Calculated properties

compound & symmetry & case & method & remark & result \\
\hline
cubic TaCr$_{2}$ & Fd$\bar{3}$m & bismuth atom occupying a tantalum lattice site, on 1 of 8 sublattice sites & LAK & - & N(E) within ~0.4 eV of E$_{F}$ 0.847 states/eV per atom \\
triclinic Ta$_{3}$Nb$_{2}$TiC$_{6}$ & P1 & neutral carbon vacancy (site 5 of 6), simulation box of 24 atoms & GGA-PBEsol & doubtful: it relaxed to a cell whose proportions differ from the given one's by over 8% & N(E) within ~0.4 eV of E$_{F}$ 0.328 states/eV per atom \\
hexagonal YHg$_{3}$ & P6$_{3}$/mmc & - & HSE & - & N(E) within ~0.4 eV of E$_{F}$ 0.433 states/eV per atom \\
Ta3B2 & P4/mbm & V substituting for Ta (12-fold site), 1 in 18 & rMS-RPBEl & - & N(E) within ~0.4 eV of E$_{F}$ 0.287 states/eV per atom \\
Au12Cu3Zn & P4/mmm & neutral Au vacancy (site 4 of 5), 32-atom cell & GGA-PBEsol & - & N(E) within ~0.4 eV of E$_{F}$ 0.294 states/eV per atom \\
B20 PdAl & - & germanium atom occupying a palladium lattice site, on 1 of 16 sublattice sites & r2SCAN+SOC & - & N(E) within ~0.4 eV of E$_{F}$ 0.204 states/eV per atom \\
hexagonal HfZr$_{2}$ & P6/mmm & neutral zirconium-on-hafnium antisite defect, simulation box of 36 atoms & N12 & - & N(E) within ~0.4 eV of E$_{F}$ 0.923 states/eV per atom \\
hexagonal ScHfN$_{2}$ & P6$_{3}$/mmc & neutral boron in an interstitial position, simulation box of 32 atoms & r2SCAN+SOC & - & N(E) within ~0.4 eV of E$_{F}$ 0.223 states/eV per atom \\
trigonal RuNiSi & P3m1 & - & HISS & - & N(E) within ~0.4 eV of E$_{F}$ 0.360 states/eV per atom \\
cubic MgHfCuZn & F$\bar{4}$3m & neutral magnesium vacancy, simulation box of 32 atoms & HSE & - & N(E) within ~0.4 eV of E$_{F}$ 0.315 states/eV per atom \\
tetragonal Nb$_{5}$Se$_{4}$ & I4/m & aluminum atom occupying a niobium lattice site (7-fold site), on 1 of 15 sublattice sites & r²SCAN & - & N(E) within ~0.4 eV of E$_{F}$ 0.488 states/eV per atom \\
Mn2Ni2Co & Cm & - & GGA-PBEsol & - & N(E) within ~0.4 eV of E$_{F}$ 1.426 states/eV per atom; spin polarization near the Fermi level -22.56 %; largest on-site spin moment 1.346 Bohr magnetons \\